CsRbNa2Zr2O6 in Amm2 | MACE-MPA-0 (machine-learned potential) | elastic Debye temperature 262.1 K